Simulation summary

At the r²SCAN+rVV10 level, the reaction aniline → NHPh* + H* (by N-H scission) on hydroxylated wurtzite ZnO(0001) (5.6 bridging OH/nm²) (surface cell area 1.08 nm²) (remark: the polar slab has an unscreened field) shows a Bader charge of the reacting Zn atom at the transition state of 1.27 e, a Bader charge of the reacting O atom at the transition state of -1.23 e, a Bader charge of the reacting N atom at the transition state of -1.22 e and a Bader charge of the reacting H atom at the transition state of 0.58 e.